With G0W0@ωB97X-D3(BJ)//ωB97X-D3(BJ), we obtain for gaseous Ga(NEtMe)2 (name: bis(ethylmethylamido)gallium) (remark: not checked against measurements) a vertical ionization energy from occupied level 1 (counted from the HOMO, degenerate levels as one) of 7.2 eV, a vertical ionization energy from occupied level 2 (counted from the HOMO, degenerate levels as one) of 7.9 eV, a vertical ionization energy from occupied level 3 (counted from the HOMO, degenerate levels as one) of 8.3 eV, a vertical ionization energy from occupied level 4 (counted from the HOMO, degenerate levels as one) of 8.6 eV, a vertical ionization energy from occupied level 5 (counted from the HOMO, degenerate levels as one) of 10.8 eV and a vertical ionization energy from occupied level 6 (counted from the HOMO, degenerate levels as one) of 11.1 eV.
Calculations on gaseous GaOCl (name: chlorooxogallium) with G0W0@ωB97X-D3(BJ)//ωB97X-D3(BJ) yield a vertical ionization energy from occupied level 1 (counted from the HOMO, degenerate levels as one) of 10.6 eV.
Calculations on gaseous BMe2(AsH3) (name: (arsine)dimethylboron) with G0W0@ωB97X-D3(BJ)//ωB97X-D3(BJ) (remark: not checked against measurements) yield a vertical ionization energy from occupied level 1 (counted from the HOMO, degenerate levels as one) of 6.0 eV, a vertical ionization energy from occupied level 2 (counted from the HOMO, degenerate levels as one) of 10.8 eV, a vertical ionization energy from occupied level 3 (counted from the HOMO, degenerate levels as one) of 11.0 eV, a vertical ionization energy from occupied level 4 (counted from the HOMO, degenerate levels as one) of 11.1 eV, a vertical ionization energy from occupied level 5 (counted from the HOMO, degenerate levels as one) of 13.1 eV and a vertical ionization energy from occupied level 6 (counted from the HOMO, degenerate levels as one) of 13.1 eV.
With G0W0@ωB97X-D3(BJ)//ωB97X-D3(BJ), we obtain for gaseous GeH2(OH)2 (name: dihydroxygermane) a vertical ionization energy from occupied level 1 (counted from the HOMO, degenerate levels as one) of 11.7 eV, a vertical ionization energy from occupied level 2 (counted from the HOMO, degenerate levels as one) of 12.0 eV, a vertical ionization energy from occupied level 3 (counted from the HOMO, degenerate levels as one) of 12.2 eV, a vertical ionization energy from occupied level 4 (counted from the HOMO, degenerate levels as one) of 13.7 eV, a vertical ionization energy from occupied level 5 (counted from the HOMO, degenerate levels as one) of 13.9 eV and a vertical ionization energy from occupied level 6 (counted from the HOMO, degenerate levels as one) of 15.4 eV.
With G0W0@ωB97X-D3(BJ)//ωB97X-D3(BJ), we obtain for gaseous BEt2Cl (name: chlorodiethylborane) a vertical ionization energy from occupied level 1 (counted from the HOMO, degenerate levels as one) of 10.6 eV, a vertical ionization energy from occupied level 2 (counted from the HOMO, degenerate levels as one) of 11.9 eV, a vertical ionization energy from occupied level 3 (counted from the HOMO, degenerate levels as one) of 11.9 eV, a vertical ionization energy from occupied level 4 (counted from the HOMO, degenerate levels as one) of 12.2 eV, a vertical ionization energy from occupied level 5 (counted from the HOMO, degenerate levels as one) of 12.7 eV and a vertical ionization energy from occupied level 6 (counted from the HOMO, degenerate levels as one) of 13.0 eV.
Calculations on gaseous BMe(NMe3) (name: methyl(trimethylamine)boron) with G0W0@ωB97X-D3(BJ)//ωB97X-D3(BJ) yield a vertical ionization energy from occupied level 1 (counted from the HOMO, degenerate levels as one) of 5.9 eV, a vertical ionization energy from occupied level 2 (counted from the HOMO, degenerate levels as one) of 11.1 eV, a vertical ionization energy from occupied level 3 (counted from the HOMO, degenerate levels as one) of 13.4 eV, a vertical ionization energy from occupied level 4 (counted from the HOMO, degenerate levels as one) of 13.8 eV, a vertical ionization energy from occupied level 5 (counted from the HOMO, degenerate levels as one) of 14.2 eV and a vertical ionization energy from occupied level 6 (counted from the HOMO, degenerate levels as one) of 15.0 eV.
Calculations on gaseous C6F6 (name: hexafluorobenzene) with G0W0@ωB97X-D3(BJ)//ωB97X-D3(BJ) yield a vertical ionization energy from occupied level 1 (counted from the HOMO, degenerate levels as one) of 10.1 eV, a vertical ionization energy from occupied level 2 (counted from the HOMO, degenerate levels as one) of 13.2 eV, a vertical ionization energy from occupied level 3 (counted from the HOMO, degenerate levels as one) of 14.3 eV, a vertical ionization energy from occupied level 4 (counted from the HOMO, degenerate levels as one) of 15.2 eV, a vertical ionization energy from occupied level 5 (counted from the HOMO, degenerate levels as one) of 16.4 eV and a vertical ionization energy from occupied level 6 (counted from the HOMO, degenerate levels as one) of 17.0 eV.
With G0W0@ωB97X-D3(BJ)//ωB97X-D3(BJ), we obtain for gaseous YH(NHMe)2 (name: hydridobis(methylamido)yttrium) (remark: not checked against measurements) a vertical ionization energy from occupied level 1 (counted from the HOMO, degenerate levels as one) of 8.5 eV, a vertical ionization energy from occupied level 2 (counted from the HOMO, degenerate levels as one) of 8.7 eV, a vertical ionization energy from occupied level 3 (counted from the HOMO, degenerate levels as one) of 8.9 eV, a vertical ionization energy from occupied level 4 (counted from the HOMO, degenerate levels as one) of 11.1 eV, a vertical ionization energy from occupied level 5 (counted from the HOMO, degenerate levels as one) of 13.8 eV and a vertical ionization energy from occupied level 6 (counted from the HOMO, degenerate levels as one) of 14.6 eV.
Calculations on gaseous BH2(NH2) (name: aminoborane) with G0W0@ωB97X-D3(BJ)//ωB97X-D3(BJ) yield a vertical ionization energy from occupied level 1 (counted from the HOMO, degenerate levels as one) of 11.5 eV, a vertical ionization energy from occupied level 2 (counted from the HOMO, degenerate levels as one) of 12.2 eV, a vertical ionization energy from occupied level 3 (counted from the HOMO, degenerate levels as one) of 14.3 eV, a vertical ionization energy from occupied level 4 (counted from the HOMO, degenerate levels as one) of 17.8 eV and a vertical ionization energy from occupied level 5 (counted from the HOMO, degenerate levels as one) of 18.2 eV.
With G0W0@ωB97X-D3(BJ)//ωB97X-D3(BJ), we obtain for gaseous NiHF (name: fluorohydridonickel) (remark: not checked against measurements) a vertical ionization energy from occupied level 1 (counted from the HOMO, degenerate levels as one) of 11.7 eV, a vertical ionization energy from occupied level 2 (counted from the HOMO, degenerate levels as one) of 12.1 eV, a vertical ionization energy from occupied level 3 (counted from the HOMO, degenerate levels as one) of 12.5 eV, a vertical ionization energy from occupied level 4 (counted from the HOMO, degenerate levels as one) of 12.6 eV, a vertical ionization energy from occupied level 5 (counted from the HOMO, degenerate levels as one) of 13.1 eV and a vertical ionization energy from occupied level 6 (counted from the HOMO, degenerate levels as one) of 13.3 eV.
Calculations on gaseous AsOBr2 (name: dibromooxoarsenic) with G0W0@ωB97X-D3(BJ)//ωB97X-D3(BJ) (remark: not checked against measurements) yield a vertical ionization energy from occupied level 1 (counted from the HOMO, degenerate levels as one) of 10.2 eV, a vertical ionization energy from occupied level 2 (counted from the HOMO, degenerate levels as one) of 11.1 eV, a vertical ionization energy from occupied level 3 (counted from the HOMO, degenerate levels as one) of 11.2 eV, a vertical ionization energy from occupied level 4 (counted from the HOMO, degenerate levels as one) of 11.2 eV, a vertical ionization energy from occupied level 5 (counted from the HOMO, degenerate levels as one) of 11.5 eV and a vertical ionization energy from occupied level 6 (counted from the HOMO, degenerate levels as one) of 11.7 eV.
With G0W0@ωB97X-D3(BJ)//ωB97X-D3(BJ), we obtain for gaseous Al(hfac) (name: (hexafluoroacetylacetonato)aluminium) a vertical ionization energy from occupied level 1 (counted from the HOMO, degenerate levels as one) of 8.4 eV.
With G0W0@ωB97X-D3(BJ)//ωB97X-D3(BJ), we obtain for gaseous MoO(NMe2)2 (name: bis(dimethylamido)oxomolybdenum) (remark: not checked against measurements) a vertical ionization energy from occupied level 1 (counted from the HOMO, degenerate levels as one) of 6.4 eV, a vertical ionization energy from occupied level 2 (counted from the HOMO, degenerate levels as one) of 8.8 eV, a vertical ionization energy from occupied level 3 (counted from the HOMO, degenerate levels as one) of 9.7 eV, a vertical ionization energy from occupied level 4 (counted from the HOMO, degenerate levels as one) of 10.6 eV, a vertical ionization energy from occupied level 5 (counted from the HOMO, degenerate levels as one) of 12.0 eV and a vertical ionization energy from occupied level 6 (counted from the HOMO, degenerate levels as one) of 12.2 eV.
Calculations on gaseous SiF2(OEt) (name: ethoxodifluorosilicon) with G0W0@ωB97X-D3(BJ)//ωB97X-D3(BJ) (remark: not checked against measurements) yield a vertical ionization energy from occupied level 1 (counted from the HOMO, degenerate levels as one) of 9.6 eV, a vertical ionization energy from occupied level 2 (counted from the HOMO, degenerate levels as one) of 12.0 eV, a vertical ionization energy from occupied level 3 (counted from the HOMO, degenerate levels as one) of 12.4 eV, a vertical ionization energy from occupied level 4 (counted from the HOMO, degenerate levels as one) of 12.7 eV, a vertical ionization energy from occupied level 5 (counted from the HOMO, degenerate levels as one) of 14.0 eV and a vertical ionization energy from occupied level 6 (counted from the HOMO, degenerate levels as one) of 14.3 eV.
Calculations on gaseous In(NMe3) (name: (trimethylamine)indium) with G0W0@ωB97X-D3(BJ)//ωB97X-D3(BJ) (remark: not checked against measurements) yield a vertical ionization energy from occupied level 1 (counted from the HOMO, degenerate levels as one) of 4.6 eV, a vertical ionization energy from occupied level 2 (counted from the HOMO, degenerate levels as one) of 8.5 eV, a vertical ionization energy from occupied level 3 (counted from the HOMO, degenerate levels as one) of 8.9 eV, a vertical ionization energy from occupied level 4 (counted from the HOMO, degenerate levels as one) of 10.8 eV, a vertical ionization energy from occupied level 5 (counted from the HOMO, degenerate levels as one) of 11.2 eV and a vertical ionization energy from occupied level 6 (counted from the HOMO, degenerate levels as one) of 13.6 eV.
Calculations on gaseous Ni(NH2) (name: amidonickel) with G0W0@ωB97X-D3(BJ)//ωB97X-D3(BJ) (remark: not checked against measurements) yield a vertical ionization energy from occupied level 1 (counted from the HOMO, degenerate levels as one) of 7.5 eV, a vertical ionization energy from occupied level 2 (counted from the HOMO, degenerate levels as one) of 8.2 eV, a vertical ionization energy from occupied level 3 (counted from the HOMO, degenerate levels as one) of 8.4 eV, a vertical ionization energy from occupied level 4 (counted from the HOMO, degenerate levels as one) of 8.6 eV, a vertical ionization energy from occupied level 5 (counted from the HOMO, degenerate levels as one) of 8.6 eV and a vertical ionization energy from occupied level 6 (counted from the HOMO, degenerate levels as one) of 8.7 eV.
Calculations on gaseous TaFCl3 (name: trichlorofluorotantalum) with G0W0@ωB97X-D3(BJ)//ωB97X-D3(BJ) (remark: not checked against measurements) yield a vertical ionization energy from occupied level 1 (counted from the HOMO, degenerate levels as one) of 7.8 eV, a vertical ionization energy from occupied level 2 (counted from the HOMO, degenerate levels as one) of 12.1 eV, a vertical ionization energy from occupied level 3 (counted from the HOMO, degenerate levels as one) of 12.5 eV, a vertical ionization energy from occupied level 4 (counted from the HOMO, degenerate levels as one) of 13.0 eV, a vertical ionization energy from occupied level 5 (counted from the HOMO, degenerate levels as one) of 13.3 eV and a vertical ionization energy from occupied level 6 (counted from the HOMO, degenerate levels as one) of 13.7 eV.
Calculations on gaseous AsO2 (name: arsenic dioxide) with G0W0@ωB97X-D3(BJ)//ωB97X-D3(BJ) (remark: not checked against measurements) yield a vertical ionization energy from occupied level 1 (counted from the HOMO, degenerate levels as one) of 11.5 eV, a vertical ionization energy from occupied level 2 (counted from the HOMO, degenerate levels as one) of 11.7 eV, a vertical ionization energy from occupied level 3 (counted from the HOMO, degenerate levels as one) of 12.1 eV, a vertical ionization energy from occupied level 4 (counted from the HOMO, degenerate levels as one) of 12.5 eV, a vertical ionization energy from occupied level 5 (counted from the HOMO, degenerate levels as one) of 13.9 eV and a vertical ionization energy from occupied level 6 (counted from the HOMO, degenerate levels as one) of 14.0 eV.
Calculations on gaseous Bi(SiH3)3 (name: tris(silyl)bismuth) with G0W0@ωB97X-D3(BJ)//ωB97X-D3(BJ) yield a vertical ionization energy from occupied level 1 (counted from the HOMO, degenerate levels as one) of 9.1 eV.
With G0W0@ωB97X-D3(BJ)//ωB97X-D3(BJ), we obtain for gaseous SiCl2(SH) (name: dichloro(sulfanyl)silicon) (remark: not checked against measurements) a vertical ionization energy from occupied level 1 (counted from the HOMO, degenerate levels as one) of 8.9 eV, a vertical ionization energy from occupied level 2 (counted from the HOMO, degenerate levels as one) of 10.6 eV, a vertical ionization energy from occupied level 3 (counted from the HOMO, degenerate levels as one) of 10.8 eV, a vertical ionization energy from occupied level 4 (counted from the HOMO, degenerate levels as one) of 12.1 eV, a vertical ionization energy from occupied level 5 (counted from the HOMO, degenerate levels as one) of 12.4 eV and a vertical ionization energy from occupied level 6 (counted from the HOMO, degenerate levels as one) of 13.1 eV.
Calculations on gaseous AlCl2(NHMe) (name: dichloro(methylamido)aluminium) with G0W0@ωB97X-D3(BJ)//ωB97X-D3(BJ) yield a vertical ionization energy from occupied level 1 (counted from the HOMO, degenerate levels as one) of 9.8 eV.
With G0W0@ωB97X-D3(BJ)//ωB97X-D3(BJ), we obtain for gaseous GeH2(C2H4) (name: (ethylene)dihydridogermanium) a vertical ionization energy from occupied level 1 (counted from the HOMO, degenerate levels as one) of 8.3 eV, a vertical ionization energy from occupied level 2 (counted from the HOMO, degenerate levels as one) of 11.1 eV, a vertical ionization energy from occupied level 3 (counted from the HOMO, degenerate levels as one) of 11.4 eV, a vertical ionization energy from occupied level 4 (counted from the HOMO, degenerate levels as one) of 13.8 eV, a vertical ionization energy from occupied level 5 (counted from the HOMO, degenerate levels as one) of 15.4 eV and a vertical ionization energy from occupied level 6 (counted from the HOMO, degenerate levels as one) of 16.7 eV.
Calculations on gaseous YH2 (name: yttrium dihydride) with G0W0@ωB97X-D3(BJ)//ωB97X-D3(BJ) (remark: not checked against measurements) yield a vertical ionization energy from occupied level 1 (counted from the HOMO, degenerate levels as one) of 6.3 eV, a vertical ionization energy from occupied level 2 (counted from the HOMO, degenerate levels as one) of 9.4 eV, a vertical ionization energy from occupied level 3 (counted from the HOMO, degenerate levels as one) of 10.1 eV, a vertical ionization energy from occupied level 4 (counted from the HOMO, degenerate levels as one) of 32.9 eV and a vertical ionization energy from occupied level 5 (counted from the HOMO, degenerate levels as one) of 33.4 eV.
Calculations on gaseous BHI2 (name: diiodoborane) with G0W0@ωB97X-D3(BJ)//ωB97X-D3(BJ) yield a vertical ionization energy from occupied level 1 (counted from the HOMO, degenerate levels as one) of 9.8 eV, a vertical ionization energy from occupied level 2 (counted from the HOMO, degenerate levels as one) of 10.1 eV, a vertical ionization energy from occupied level 3 (counted from the HOMO, degenerate levels as one) of 11.2 eV, a vertical ionization energy from occupied level 4 (counted from the HOMO, degenerate levels as one) of 12.4 eV, a vertical ionization energy from occupied level 5 (counted from the HOMO, degenerate levels as one) of 13.4 eV and a vertical ionization energy from occupied level 6 (counted from the HOMO, degenerate levels as one) of 16.7 eV.